Computed values

formula  space group  system  theory  result
GaCCl  P-3m1, #164  2D sheet, 2 layers thick  rev-vdW-DF2  mean distance to the nearest neighbour 2.015 Å; height between the outermost atoms 16.47 Å; mean spacing of the layers 9.779 Å
C49 HfSi2 (0 0 1)  -  9.1 Å slab  GGA-PBEsol  mean distance to the nearest neighbour 2.521 Å; distance between the film's outermost nuclei 7.538 Å; shortest distance between two atoms 2.370 Å
InGa2As3 (1 0 0)  Imm2, #44  8.1 Å slab  LDA  mean distance to the nearest neighbour 2.454 Å; distance between the film's outermost nuclei 6.730 Å; shortest distance between two atoms 2.414 Å
ScInAlN3 (11-20)  P3m1, #156  7.8 Å slab  GGA-PBEsol  mean distance to the nearest neighbour 2.062 Å; distance between the film's outermost nuclei 6.530 Å; shortest distance between two atoms 1.897 Å
fcc La  Fm-3m  (001) surface, 5.1 Å film  GGA-PBEsol  mean distance to the nearest neighbour 3.548 Å; distance between the film's outermost nuclei 2.443 Å; shortest distance between two atoms 3.548 Å
CSi3 (11-20)  R3m, #160  5.1 Å slab  GGA-PBEsol  mean distance to the nearest neighbour 1.977 Å; distance between the film's outermost nuclei 4.491 Å; shortest distance between two atoms 1.806 Å
β-brass (CuZn)  -  (1 1 0)-oriented surface, 12.3 Å slab  GGA-PBEsol  mean distance to the nearest neighbour 2.516 Å; distance between the film's outermost nuclei 10.56 Å; shortest distance between two atoms 2.500 Å
ordered In0.5Al0.5N (11-20)  R3m, #160  5.0 Å slab  GGA-PBE  mean distance to the nearest neighbour 1.910 Å; distance between the film's outermost nuclei 3.670 Å; shortest distance between two atoms 1.821 Å